DFT results

crystal  system  theory  shortest bond length from Hf to the ligand's phenolic O [Å]  longest bond length from Hf to the ligand's phenolic O [Å]  Hf–O(hydroxide) bond distance [Å]  r_min(Hf–O_water) [Å]  d_max(Hf–OH2) [Å]
[Hf(C₆H₄O₂)₂(OH)(H₂O)₂]⁻ in aqueous solution  pentagonal bipyramidal, singlet, ligand bound by 4 phenolic O; ligand, in any protonation state: catecholate  B3LYP-D4/C-PCM with no outer waters  2.138  2.164  2.027  2.330  2.335